Calculated properties

tetragonal Mg8NbPd40Sb7 in I4/mmm, no. 139, (110) face by DFT (r2SCAN) → surface energy σ 1.39 J m-2